DFT results

Formula  Symmetry  Case  Method  Remark  Surface energy γ [J m⁻²]
Sr5Ca2 intermetallic  C2/c, #15  (001) facet, 10.6 Å film  DFT (PBEsol)  -  0.5
Ti5Mo intermetallic  P-1, #2  (110) facet, 10.5 Å film  HSE06 hybrid DFT  doubtful: it includes the strain energy of another functional's geometry  2.5
potassium sodium iodide (K3Na2I5)  Immm, #71  (010) facet, 3.4 Å film  r2SCAN meta-GGA  -  0.1
Ir8Rh intermetallic  I4/mmm, #139  (100) facet, 12.2 Å film  HSE06 hybrid DFT  doubtful: it includes the strain energy of another functional's geometry  3.4
mercury lead bromide (HgPb2Br4)  C2/m, #12  (001) facet, 14.4 Å film  DFT (PBEsol)  -  0.1
Ge5Si3C2  Imm2, #44  (010) facet, 7.3 Å film  r2SCAN meta-GGA  -  1.0
V3W3Mo2 intermetallic  Immm, #71  (100) facet, 7.7 Å film  HSE06 hybrid DFT  doubtful: it includes the strain energy of another functional's geometry  3.8
YGa3Al2 intermetallic  P-3m1, #164  (10-10) facet, 15.7 Å film  HSE06 hybrid DFT  doubtful: it includes the strain energy of another functional's geometry  1.0
α-WP2  -  (010) facet, 6.3 Å film  optB88-vdW  doubtful: it includes the strain energy of another functional's geometry  2.0
Sc3Te4  C2/m  (001) surface, 12.6 Å film  DFT (PBEsol)  -  1.0
NbW2Mo3 intermetallic  Cmmm, #65  (010) facet, 4.7 Å film  PET-MAD-S 1.6 (machine-learned potential)  -  3.9
CuBO2  I-42d, #122  (110) facet, 6.1 Å film  HISS  doubtful: it includes the strain energy of another functional's geometry  0.5
V2Al3 intermetallic  P4132, #213  (001) facet, 6.6 Å film  HSEsol  doubtful: it includes the strain energy of another functional's geometry  1.9
HfZrZn4 intermetallic  Immm, #71  (100) facet, 6.4 Å film  HISS  doubtful: it includes the strain energy of another functional's geometry  1.9
Ta10W intermetallic  C2/m, #12  (001) facet, 6.2 Å film  DFT (PBEsol)  -  3.1
lanthanum ruthenium selenide (La5RuSe4)  I4/m, #87  (110) facet, 13.4 Å film  HSE06 hybrid DFT  doubtful: it includes the strain energy of another functional's geometry  0.6